| Compound | Space group | Method | Remark | Formation energy per atom [eV/atom] | observed |
|---|---|---|---|---|---|
| Mg₂CdZn₄O₇ | R3m | GGA-PBEsol | - | -1.74 | - |
| In₃Bi₃Te₅Se | Cm | PET-OMAD-S (machine-learned potential) | - | -0.21 | - |
| YTaN₂O | Pmc2₁ | MACE-MPA-0 (machine-learned potential) | - | -2.01 | - |
| La₄AsP₂Se | P2/m | HSE | - | -1.97 | - |
| BeHg2SSe2 | Imm2 | HSE | - | -0.44 | - |
| In5P2N2Sb | C2 | MACE-MPA-0 (machine-learned potential) | - | 0.02 | - |
| FeB-type hafnium monosilicide | - | HSE | - | -0.88 | formation enthalpy -142.26 kJ/mol, or -0.73719 eV/atom |
| Sb₂AsS₂ | C2/m | HSE06+D3(BJ) | doubtful: it includes the strain energy of another functional's geometry | -0.25 | - |
| Pb₂ZrSnO₆ | Pmm2 | r²SCAN+rVV10 | doubtful: it includes the strain energy of another functional's geometry | -2.21 | - |
| Ca₂PtO₄ | Cmmm | HSE | - | -2.09 | - |
| Hf₂SnS₂Se₄ | P3m1 | LDA | doubtful: it includes the strain energy of another functional's geometry | -1.07 | - |
| Rh₂Ni | P3̄m1 | PET-OMat-S (machine-learned potential) | - | 0.05 | - |